First-principles data

HSE06 ΔSCF predicts that a Si atom (bonded to 3 Si at 2.35 to 2.38 Å; 0.0 Å from the defect's centre; 0.4 Å into the Si from the Si/SiO2 interface at the channel's upper face) at a Si dangling bond (backed by three Si) (charge -1; 0.4 Å into the Si from the Si/SiO2 interface at the channel's upper face) in a stack of HfO2/SiO2 on Si(001) (model 2) (remark: atoms' shifts narrowly missed their lab check; one small model of the interface; the frozen core made Si's shifts 12% too large in test molecules) has a XPS binding-energy shift of Si 2p from the same atom's defect-free value of -1.46 eV.